{"compound": "Al2PBi", "space_group": "I-42d", "method": "PET-MAD-S 1.6 (machine-learned potential)", "formation energy per atom [eV atom⁻¹]": -0.3}